Simulation summary

* Si–H bond-breaking reaction of SiH(SiH₃)₂–H, a cluster model for Si, with F⁻(aq), 4 further explicit waters, etchant at 1 mol/L, associative path: ωB97M-V/SMD//B3LYP-D4 (remark: this method missed its lab check) gas-phase electronic contribution to ΔG‡ at 25 °C 13.0 kJ mol⁻¹, implicit solvation contribution to the free energy barrier at 25 °C 47.3 kJ mol⁻¹, zero-point energy contribution to the Gibbs free energy of activation at 25 °C -0.3 kJ mol⁻¹, ΔH‡_thermal (25 °C, excl. ZPE) -0.9 kJ mol⁻¹, contribution of the entropy of activation to ΔG‡ at 25 °C (−TΔS‡) 52.9 kJ mol⁻¹
* reaction of the OH⁻ anion with Si(OH)F₂–OSiH₃ (model compound for SiO₂) that cleaves the Si–O linkage in water, 3 further explicit waters, etchant at 1 mol/L, associative path: ωB97M-V/SMD//B3LYP-D4 (remark: this method missed its lab check) gas-phase electronic contribution to ΔG‡ at 25 °C 46.6 kJ mol⁻¹, implicit solvation contribution to the free energy barrier at 25 °C 18.0 kJ mol⁻¹, zero-point energy contribution to the Gibbs free energy of activation at 25 °C -5.6 kJ mol⁻¹, ΔH‡_thermal (25 °C, excl. ZPE) -3.1 kJ mol⁻¹, contribution of the entropy of activation to ΔG‡ at 25 °C (−TΔS‡) 6.2 kJ mol⁻¹
* Si-N bond-breaking reaction in wet etching of silicon nitride by aqueous F⁻ (cluster model Si(NH₂)₂(OH)-NHSiH₃), 3 further explicit waters, etchant at 1 mol/L, associative path: ωB97M-V/SMD//B3LYP-D4 (remark: this method missed its lab check; ωB97M-V's Si-N barriers are far below those from measured etch rates) gas-phase electronic contribution to ΔG‡ at 25 °C -45.9 kJ mol⁻¹, implicit solvation contribution to the free energy barrier at 25 °C 39.5 kJ mol⁻¹, zero-point energy contribution to the Gibbs free energy of activation at 25 °C 11.7 kJ mol⁻¹, ΔH‡_thermal (25 °C, excl. ZPE) -9.2 kJ mol⁻¹, contribution of the entropy of activation to ΔG‡ at 25 °C (−TΔS‡) 75.5 kJ mol⁻¹
* aqueous cleavage of the Ga-O bond of Ga(OH)2(H2O)-OSi(OH)3 (a cluster model of a silicate of Ga) by acid hydrolysis with H3O⁺, 3 further explicit waters, etchant at 1 mol/L, hydrolysis: ωB97M-V/SMD//B3LYP-D4 (remark: this method missed its lab check; the metal has fewer neighbors than in many solids, so may react far more easily than its film; the metal may hold too few waters; ωB97M-V's barriers on metals are below measured ones; forms with a further bridge, which can be much lower, were left out) gas-phase electronic contribution to ΔG‡ at 25 °C -30.7 kJ mol⁻¹, implicit solvation contribution to the free energy barrier at 25 °C 61.3 kJ mol⁻¹, zero-point energy contribution to the Gibbs free energy of activation at 25 °C -3.5 kJ mol⁻¹, ΔH‡_thermal (25 °C, excl. ZPE) -3.2 kJ mol⁻¹, contribution of the entropy of activation to ΔG‡ at 25 °C (−TΔS‡) 6.9 kJ mol⁻¹
* H₃PO₄-assisted hydrolysis of the Si–Si bond in the silicon cluster model SiH(SiH₃)₂-SiH₃ in aqueous solution, 3 further explicit waters, etchant at 1 mol/L, associative path: ωB97M-V/SMD//B3LYP-D4 (remark: this method missed its lab check) gas-phase electronic contribution to ΔG‡ at 25 °C 146.5 kJ mol⁻¹, implicit solvation contribution to the free energy barrier at 25 °C -39.3 kJ mol⁻¹, zero-point energy contribution to the Gibbs free energy of activation at 25 °C -3.0 kJ mol⁻¹, ΔH‡_thermal (25 °C, excl. ZPE) -2.0 kJ mol⁻¹, contribution of the entropy of activation to ΔG‡ at 25 °C (−TΔS‡) 59.5 kJ mol⁻¹
* H₃O⁺-assisted Si–C bond cleavage by HF in the low-k organosilicate cluster model SiF₃-CH₃ in aqueous solution, 3 further explicit waters, etchant at 1 mol/L, its parts already together, associative path: ωB97M-V/SMD//B3LYP-D4 (remark: this method missed its lab check) gas-phase electronic contribution to ΔG‡ at 25 °C 121.2 kJ mol⁻¹, implicit solvation contribution to the free energy barrier at 25 °C -30.5 kJ mol⁻¹, zero-point energy contribution to the Gibbs free energy of activation at 25 °C 7.3 kJ mol⁻¹, ΔH‡_thermal (25 °C, excl. ZPE) 0.2 kJ mol⁻¹, contribution of the entropy of activation to ΔG‡ at 25 °C (−TΔS‡) 53.2 kJ mol⁻¹
* wet-etch step in which liquid water breaks the Si-C bond of Si(OH)₂F-CH₂SiH₃ (cluster model for SiC or SiCO), 3 further explicit waters, in pure water, associative path: ωB97M-V/SMD//B3LYP-D4 (remark: this method missed its lab check) gas-phase electronic contribution to ΔG‡ at 25 °C 133.0 kJ mol⁻¹, implicit solvation contribution to the free energy barrier at 25 °C -8.8 kJ mol⁻¹, zero-point energy contribution to the Gibbs free energy of activation at 25 °C -0.4 kJ mol⁻¹, ΔH‡_thermal (25 °C, excl. ZPE) -3.5 kJ mol⁻¹, contribution of the entropy of activation to ΔG‡ at 25 °C (−TΔS‡) 51.5 kJ mol⁻¹
* the aqueous cleavage of the Si-N bond of Si(NH2)3-NHSiH3 (a cluster model of silicon nitride) by F⁻, 3 further explicit waters, etchant at 1 mol/L, associative path: ωB97M-V/SMD//B3LYP-D4 (remark: this method missed its lab check; ωB97M-V's Si-N barriers are far below those from measured etch rates) gas-phase electronic contribution to ΔG‡ at 25 °C 2.6 kJ mol⁻¹, implicit solvation contribution to the free energy barrier at 25 °C 10.2 kJ mol⁻¹, zero-point energy contribution to the Gibbs free energy of activation at 25 °C 12.7 kJ mol⁻¹, ΔH‡_thermal (25 °C, excl. ZPE) -5.4 kJ mol⁻¹, contribution of the entropy of activation to ΔG‡ at 25 °C (−TΔS‡) 65.3 kJ mol⁻¹
* wet chemical oxidation of the Ge-Si bond in SiGe (cluster model Ge(SiH₃)(OH)₂-SiH₃) by aqueous H₂O₂, 3 further explicit waters, etchant at 1 mol/L, multistep oxidation: ωB97M-V/SMD//B3LYP-D4 (remark: this method missed its lab check; ωB97M-V's barriers for Ge and SiGe are far above those from measured etch rates) gas-phase electronic contribution to ΔG‡ at 25 °C -45.7 kJ mol⁻¹, implicit solvation contribution to the free energy barrier at 25 °C 68.5 kJ mol⁻¹, zero-point energy contribution to the Gibbs free energy of activation at 25 °C 2.1 kJ mol⁻¹, ΔH‡_thermal (25 °C, excl. ZPE) -5.6 kJ mol⁻¹, contribution of the entropy of activation to ΔG‡ at 25 °C (−TΔS‡) 65.5 kJ mol⁻¹
* reaction of the HF₂⁻ anion with SiF₃–OSiH₃ (model compound for SiO₂) that cleaves the Si–O linkage in water, 3 further explicit waters, etchant at 1 mol/L, associative path: ωB97M-V/SMD//B3LYP-D4 (remark: this method missed its lab check; rough, as its top isn't a saddle) gas-phase electronic contribution to ΔG‡ at 25 °C -33.8 kJ mol⁻¹, implicit solvation contribution to the free energy barrier at 25 °C 9.2 kJ mol⁻¹, zero-point energy contribution to the Gibbs free energy of activation at 25 °C 4.5 kJ mol⁻¹, ΔH‡_thermal (25 °C, excl. ZPE) 4.0 kJ mol⁻¹, contribution of the entropy of activation to ΔG‡ at 25 °C (−TΔS‡) 42.0 kJ mol⁻¹
* water attack facilitated by NH₃(aq) on the SiN_x model cluster Si(NH₂)₂(OH)-NHSiH₃ with rupture of the Si–N bond, 3 further explicit waters, etchant at 1 mol/L, associative path: ωB97M-V/SMD//B3LYP-D4 (remark: this method missed its lab check; ωB97M-V's Si-N barriers are far below those from measured etch rates) gas-phase electronic contribution to ΔG‡ at 25 °C -3.8 kJ mol⁻¹, implicit solvation contribution to the free energy barrier at 25 °C -9.5 kJ mol⁻¹, zero-point energy contribution to the Gibbs free energy of activation at 25 °C 10.1 kJ mol⁻¹, ΔH‡_thermal (25 °C, excl. ZPE) -5.8 kJ mol⁻¹, contribution of the entropy of activation to ΔG‡ at 25 °C (−TΔS‡) 66.4 kJ mol⁻¹
* Ge–H bond scission by HF₂⁻(aq) in the SiGe model cluster GeH(SiH₃)F–H, 3 further explicit waters, etchant at 1 mol/L, associative path: ωB97M-V/SMD//B3LYP-D4 (remark: this method missed its lab check; ωB97M-V's barriers for Ge and SiGe are far above those from measured etch rates) gas-phase electronic contribution to ΔG‡ at 25 °C 16.3 kJ mol⁻¹, implicit solvation contribution to the free energy barrier at 25 °C 49.5 kJ mol⁻¹, zero-point energy contribution to the Gibbs free energy of activation at 25 °C 2.2 kJ mol⁻¹, ΔH‡_thermal (25 °C, excl. ZPE) 2.1 kJ mol⁻¹, contribution of the entropy of activation to ΔG‡ at 25 °C (−TΔS‡) 46.8 kJ mol⁻¹
* the aqueous oxidation of the Ge-Ge bond of GeH2(GeH3)-GeH3 (a cluster model of germanium) by ClO⁻, 3 further explicit waters, etchant at 1 mol/L, one-step oxidation: ωB97M-V/SMD//B3LYP-D4 (remark: this method missed its lab check; ωB97M-V's barriers for Ge and SiGe are far above those from measured etch rates) gas-phase electronic contribution to ΔG‡ at 25 °C 4.5 kJ mol⁻¹, implicit solvation contribution to the free energy barrier at 25 °C 60.3 kJ mol⁻¹, zero-point energy contribution to the Gibbs free energy of activation at 25 °C 7.6 kJ mol⁻¹, ΔH‡_thermal (25 °C, excl. ZPE) -0.8 kJ mol⁻¹, contribution of the entropy of activation to ΔG‡ at 25 °C (−TΔS‡) 57.5 kJ mol⁻¹
* neutral Si–N hydrolysis of Si(OH)₃-NH₂ (Si3N4 cluster model) in water, 3 further explicit waters, in pure water, associative path: ωB97M-V/SMD//B3LYP-D4 (remark: this method missed its lab check; ωB97M-V's Si-N barriers are far below those from measured etch rates) gas-phase electronic contribution to ΔG‡ at 25 °C 1.0 kJ mol⁻¹, implicit solvation contribution to the free energy barrier at 25 °C 0.6 kJ mol⁻¹, zero-point energy contribution to the Gibbs free energy of activation at 25 °C 7.3 kJ mol⁻¹, ΔH‡_thermal (25 °C, excl. ZPE) -4.2 kJ mol⁻¹, contribution of the entropy of activation to ΔG‡ at 25 °C (−TΔS‡) 49.2 kJ mol⁻¹
* aqueous cleavage of the Si-N bond of Si(OSi(OH)3)(OH)2-NHSiH3 (a cluster model of nitride with silica on it) by water (helped by H3PO4), 3 further explicit waters, etchant at 1 mol/L, associative path: ωB97M-V/SMD//B3LYP-D4 (remark: this method missed its lab check; ωB97M-V's Si-N barriers are far below those from measured etch rates) gas-phase electronic contribution to ΔG‡ at 25 °C -112.5 kJ mol⁻¹, implicit solvation contribution to the free energy barrier at 25 °C 61.1 kJ mol⁻¹, zero-point energy contribution to the Gibbs free energy of activation at 25 °C 23.8 kJ mol⁻¹, ΔH‡_thermal (25 °C, excl. ZPE) -7.1 kJ mol⁻¹, contribution of the entropy of activation to ΔG‡ at 25 °C (−TΔS‡) 73.8 kJ mol⁻¹
* aqueous germanium–hydrogen bond oxidation in the Ge(SiH₃)₂F–H cluster model of SiGe with HO₂⁻ as the oxidizing agent, 3 further explicit waters, etchant at 1 mol/L, multistep oxidation: ωB97M-V/SMD//B3LYP-D4 (remark: this method missed its lab check; probably too high, as this functional overestimates saddles with a long O-O bond; ωB97M-V's barriers for Ge and SiGe are far above those from measured etch rates) gas-phase electronic contribution to ΔG‡ at 25 °C 115.8 kJ mol⁻¹, implicit solvation contribution to the free energy barrier at 25 °C 10.1 kJ mol⁻¹, zero-point energy contribution to the Gibbs free energy of activation at 25 °C -8.7 kJ mol⁻¹, ΔH‡_thermal (25 °C, excl. ZPE) -0.9 kJ mol⁻¹, contribution of the entropy of activation to ΔG‡ at 25 °C (−TΔS‡) 1.3 kJ mol⁻¹